Simulation summary

formula & system & method & remark & result \\
\hline
gaseous VCl & name: vanadium monochloride & B2GP-PLYP-D3(BJ)//ωB97X-D3(BJ) & not checked against measurements; not a one-electron transition, so may not be a spectrum's first strong band & vertical IP 7.44 eV \\
gaseous Fe(CO)2(NO)2 & name: dicarbonyldinitrosyliron & r2SCAN-D4//ωB97X-D3(BJ) & not checked against measurements & vertical IP 8.34 eV; adiabatic ionisation energy 8.27 eV; vertical electron affinity (VEA) 0.95 eV; adiabatic electron affinity (EA_a) 1.95 eV \\
gaseous RuO2Cl2 & name: dichlorodioxoruthenium & r2SCAN-D4//ωB97X-D3(BJ) & not checked against measurements; the double hybrid and the other functionals disagree & vertical IP 9.89 eV \\
gaseous BMe3(AsH3) & name: (arsine)trimethylboron & B2GP-PLYP-D3(BJ)//ωB97X-D3(BJ) & not checked against measurements & vertical IP 10.12 eV; adiabatic ionisation energy 8.90 eV; adiabatic electron affinity (anion is a weakly bound complex of fragments) 0.23 eV; vertical photodetachment energy of the anion (loosely associated fragments) 2.28 eV \\
gaseous ZnEt(SiMe3) & name: ethyl(trimethylsilyl)zinc & r2SCAN-D4//ωB97X-D3(BJ) & not checked against measurements & vertical IP 7.67 eV; adiabatic ionisation energy 7.17 eV \\
gaseous Zn(OH)2 & name: dihydroxozinc & PBE0-D3(BJ)//ωB97X-D3(BJ) & not checked against measurements & vertical IP 10.78 eV; adiabatic ionisation energy 10.57 eV; adiabatic electron affinity (EA_a) 0.25 eV; anion VDE 1.42 eV \\
gaseous Ir(CO)(N2) & name: carbonyl(dinitrogen)iridium & PBE0-D3(BJ)//ωB97X-D3(BJ) & not checked against measurements & vertical IP 8.34 eV; adiabatic ionisation energy 8.32 eV \\
gaseous As(SiMe3)Cl2 & name: dichloro(trimethylsilyl)arsine & r2SCAN-D4//ωB97X-D3(BJ) & not checked against measurements & vertical IP 8.49 eV; adiabatic ionisation energy 8.04 eV; adiabatic electron affinity (EA_a) 1.73 eV; anion VDE 3.46 eV \\
gaseous SeO3 & name: selenium trioxide & ωB97M-V//ωB97X-D3(BJ) & - & vertical IP 13.02 eV; adiabatic electron affinity (EA_a) 3.36 eV \\
gaseous P(tBu)Cl2 & name: (tert-butyl)dichlorophosphine & B2GP-PLYP-D3(BJ)//ωB97X-D3(BJ) & - & vertical IP 9.19 eV \\
gaseous VH3 & name: vanadium trihydride & PBE0-D3(BJ)//ωB97X-D3(BJ) & not checked against measurements & vertical IP 9.48 eV; first adiabatic ionization energy (cation relaxes to a rearranged structure) 6.85 eV; vertical electron affinity (VEA) 1.13 eV; adiabatic electron affinity (EA_a) 1.50 eV; anion VDE 1.72 eV \\
gaseous CH & name: methylidyne & CCSD(T)//ωB97X-D3(BJ) & not checked against measurements & vertical IP 10.59 eV; vertical electron affinity (VEA) 1.18 eV; anion VDE 1.18 eV \\
gaseous Sb(NH2) & name: amidoantimony & PBE0-D3(BJ)//ωB97X-D3(BJ) & not checked against measurements; a ground state's spin is unsure & vertical IP 7.59 eV; adiabatic ionisation energy 7.37 eV; vertical electron affinity (VEA) 0.85 eV; adiabatic electron affinity (EA_a) 0.92 eV \\
gaseous AlH3 & name: aluminium trihydride & PBE0-D3(BJ)//ωB97X-D3(BJ) & - & vertical IP 11.14 eV; adiabatic ionisation energy 10.22 eV \\
gaseous Ru(CO)3(CNMe) & name: tricarbonyl(methyl isocyanide)ruthenium & PBE0-D3(BJ)//ωB97X-D3(BJ) & not checked against measurements & vertical IP 7.56 eV; adiabatic ionisation energy 6.66 eV; vertical electron affinity (VEA) 0.83 eV; adiabatic electron affinity (EA_a) 1.33 eV; anion VDE 2.08 eV \\
gaseous PtCl & name: platinum monochloride & CCSD(T)//ωB97X-D3(BJ) & not checked against measurements & vertical IP 9.65 eV \\
gaseous Mo(OAc)3 & name: tris(acetato)molybdenum & B2GP-PLYP-D3(BJ)//ωB97X-D3(BJ) & not checked against measurements & vertical IP 8.03 eV; adiabatic ionisation energy 7.17 eV; adiabatic electron affinity (EA_a) 0.74 eV; anion VDE 2.97 eV \\
gaseous Mo(NtBu)2(NH2)2 & name: diamidobis(tert-butylimido)molybdenum & ωB97M-V//ωB97X-D3(BJ) & not checked against measurements & vertical IP 8.03 eV; adiabatic ionisation energy 7.47 eV; adiabatic electron affinity (EA_a) 0.46 eV; anion VDE 1.76 eV \\
gaseous AlH2 & name: aluminium dihydride & ωB97M-V//ωB97X-D3(BJ) & not checked against measurements & vertical IP 7.75 eV; vertical electron affinity (VEA) 0.75 eV; adiabatic electron affinity (EA_a) 1.11 eV; anion VDE 1.38 eV \\
gaseous TeO2Br2 & name: dibromodioxotellurium & r2SCAN-D4//ωB97X-D3(BJ) & not checked against measurements & vertical IP 10.92 eV; adiabatic ionisation energy 10.58 eV; vertical electron affinity (VEA) 2.54 eV; adiabatic electron affinity (EA_a) 3.88 eV; anion VDE 4.43 eV \\
gaseous GeCl2(OH) & name: dichloro(hydroxo)germanium & r2SCAN-D4//ωB97X-D3(BJ) & not checked against measurements & vertical IP 9.42 eV; adiabatic ionisation energy 8.35 eV; vertical electron affinity (VEA) 2.33 eV; adiabatic electron affinity (EA_a) 3.38 eV; anion VDE 4.16 eV \\
gaseous Ge(vinyl) & name: vinylgermanium & PBE0-D3(BJ)//ωB97X-D3(BJ) & not checked against measurements & vertical IP 7.01 eV; adiabatic ionisation energy 6.86 eV; vertical electron affinity (VEA) 0.98 eV; adiabatic electron affinity (EA_a) 1.13 eV; anion VDE 1.12 eV \\
gaseous LiMe & name: methyllithium & r2SCAN-D4//ωB97X-D3(BJ) & not checked against measurements & vertical IP 7.28 eV; adiabatic ionisation energy 6.60 eV; vertical electron affinity (VEA) 0.34 eV \\
gaseous Al(OH) & name: hydroxoaluminium & B2GP-PLYP-D3(BJ)//ωB97X-D3(BJ) & not checked against measurements & vertical IP 8.96 eV; adiabatic ionisation energy 8.86 eV \\